- unsupported (100) thin film of β-phase (C2/m) Ga2O3 with a thickness of 6 cation layers, hkl for a 12.2 × 3.0 × 5.8 Å cell, 2×1 in-plane cell, +1 H2O per face per 35 Å²: r²SCAN on r²SCAN+rVV10 geometries (remark: the same calculation in r2SCAN+rVV10 missed its lab check) surface energy (mean of both faces, relative to the crystal and free H2O at 0 K) 0.37 J m-2, adsorption energy per H2O relative to the bare film (negative if favorable) -0.662 eV
- a free-standing (101) film of 8 cation layers cut from polar orthorhombic (Pca21) Hf0.5Zr0.5O2, polar axis c, Hf and Zr in alternate planes, at -1.5% biaxial strain, with 1 × (OH⁻ added on the positive face and H⁺ added on the negative face) per 36 Å² cell: LDA on r²SCAN+rVV10 geometries (remark: not checked against measurements) surface energy (mean of both faces, relative to the equally strained crystal and free H2O at 0 K) 1.30 J m-2, energy relative to the bulk monoclinic (P21/c) phase without strain and free H2O at 0 K 402.7 meV per cation, parent-crystal energy at the film's strain, referenced to the bulk monoclinic P21/c phase at zero strain 41.4 meV per cation
- a free-standing (011) film of 7 cation layers cut from non-polar orthorhombic (Pbcn) HfO2, indexed on a 4.9 × 5.7 × 5.2 Å cell, bare: LDA on r²SCAN+rVV10 geometries (remark: not checked against measurements) surface energy (mean of both faces) 1.87 J m-2, energy difference E − E_m (m: bulk monoclinic P21/c phase) 816.1 meV per cation, relative energy of the parent bulk polymorph, referenced to bulk monoclinic P21/c 184.9 meV per cation, abs. face-to-face vacuum-level offset 0.00 eV
- substrate-free TiO2 film (tetragonal rutile, P42/mnm) with (101) orientation and 6 layers of cations, 2 by 1 cell, each surface having taken up 2 HCl for every 50 Å²: r²SCAN+rVV10 (remark: not checked against measurements) surface energy (mean of both faces, relative to the crystal and free HCl at 0 K) 0.35 J m-2, adsorption energy per HCl relative to the bare film (negative if favorable) -1.731 eV